DFT (PBEsol) gives CoCu in P6$_3$/mmc, No. 194 (uniaxial [1$\bar{1}$00] strain of +1.6%) a lattice parameter a of 2.481 Å, a cell parameter along the c axis of 8.302 Å, a theoretical density of 9.299 g/cm3, an average nearest-neighbor distance ⟨d$_{NN}$⟩ of 2.439 Å, a smallest first-neighbour distance of cobalt of 2.439 Å and a longest Co bond length in the first coordination shell of 2.519 Å.

DFT (PBEsol) gives Sn$_3$Si$_5$ in Cmm2, No. 35 (uniaxial [100] strain of -2%) a lattice parameter a of 8.022 Å, a b of 8.286 Å, a cell parameter along the c axis of 5.925 Å, a theoretical density of 4.187 g/cm3, an average nearest-neighbor distance ⟨d$_{NN}$⟩ of 2.461 Å and a smallest first-neighbour distance of silicon of 2.393 Å.

DFT (PBE) predicts that MoCr$_2$Si$_6$ in C222, No. 21 ((001)-plane biaxial strain: +0.5%) has a lattice parameter a of 4.527 Å, a b of 7.794 Å, a cell parameter along the c axis of 6.423 Å, a theoretical density of 5.399 g/cm3, an average nearest-neighbor distance ⟨d$_{NN}$⟩ of 2.480 Å and a smallest first-neighbour distance of molybdenum of 2.553 Å.

DFT-LDA gives Cu2VN2Br in P-6m2 a lattice parameter a of 2.935 Å, a cell parameter along the c axis of 9.209 Å, a theoretical density of 6.913 g/cm3 and an average nearest-neighbor distance ⟨d$_{NN}$⟩ of 2.069 Å.

DFT (r2SCAN) predicts that Th$_2$CeO$_6$ in Immm, No. 71 (uniaxial [001] strain of +1.6%) has a lattice parameter a of 3.896 Å, a b of 5.535 Å, a cell parameter along the c axis of 11.96 Å, a theoretical density of 9.014 g/cm3, an average nearest-neighbor distance ⟨d$_{NN}$⟩ of 2.392 Å and a smallest first-neighbour distance of cerium of 2.377 Å.

DFT (PBE) gives Ta$_4$Cr$_3$Pt$_5$ in Amm2, No. 38 a lattice parameter a of 8.046 Å, a b of 5.218 Å and a cell parameter along the c axis of 8.956 Å.

DFT (PBEsol) gives MnNi3O4 in P2/m (+1% biaxial strain in the (001) plane) a lattice parameter a of 3.004 Å, a b of 5.930 Å, a cell parameter along the c axis of 4.125 Å, a theoretical density of 6.668 g/cm3, an average nearest-neighbor distance ⟨d$_{NN}$⟩ of 2.062 Å and a smallest first-neighbour distance of oxygen of 2.062 Å.

DFT (PBE) predicts that Hf$_3$TiSi$_8$ in C222, No. 21 ((001)-plane biaxial strain: +1%) has a lattice parameter a of 8.631 Å, a b of 8.926 Å, a cell parameter along the c axis of 4.979 Å, a theoretical density of 6.997 g/cm3, an average nearest-neighbor distance ⟨d$_{NN}$⟩ of 2.625 Å and a smallest first-neighbour distance of hafnium of 2.674 Å.